DFT results

At the r²SCAN level, kagome iron monostannide(0001) surface (space group P6/mmm) shows a surface energy per unit area of 1.02 J m-2. At the r²SCAN level, Co1 Ge2 Pd3(0001) surface (space group P-62m) shows a surface energy per unit area of 1.30 J m-2. According to r2SCAN+rVV10, Cu1 Li1 Te1(001) surface (space group P4/nmm) has a surface energy per unit area of 0.32 J m-2. According to r²SCAN, Lu1 Ru4 Sn2 Ta1(113) surface (space group P4/mmm) has a surface energy per unit area of 2.19 J m-2. According to r²SCAN, Li3 Pm2 Sn1 Tl1(0001) surface (space group R3m) has a surface energy per unit area of 0.88 J m-2. According to r²SCAN, the (120) surface of Nb3CrMn2AlSi2 (space group Amm2) has a surface energy per unit area of 2.36 J m-2. According to r²SCAN, Al1 Fe2 Ir4 Zn1(100) surface (space group P4/mmm) has a surface energy per unit area of 2.47 J m-2. At the r²SCAN level, the (001) surface of aragonite CaCO3 (space group Pnma) shows a surface energy per unit area of 0.65 J m-2. In the lab, CaCO3 (R-3c) shows a surface energy of 0.23 J/m² (single crystal, solid-vapour). At the r²SCAN level, Pb3 Si1 Zr5(0001) surface (space group P63/mcm) shows a surface energy per unit area of 1.53 J m-2. According to GGA-PBEsol, Hf1 Sn1(100) surface (space group P213) has a surface energy per unit area of 1.29 J m-2. According to r²SCAN, Al6 Mo1 O12(11-26) surface (space group R-3) has a surface energy per unit area of 1.62 J m-2. At the r²SCAN level, trigermanium tetranitride(100) surface (space group Pnma) shows a surface energy per unit area of 1.33 J m-2.